* bare Cu(111), ordered monolayer of the thiol C12H10S (R-SH → RS* + ½ H2, R = biphenyl-4-yl): r2SCAN+rVV10 on rev-vdW-DF2 geometries (remark: this kind of calculation missed its lab check; without the metal adatoms that real thiolates bind) packing density with the lowest energy per molecule (out of 3.64, 4.55 and 5.21) 3.64 molecules/nm²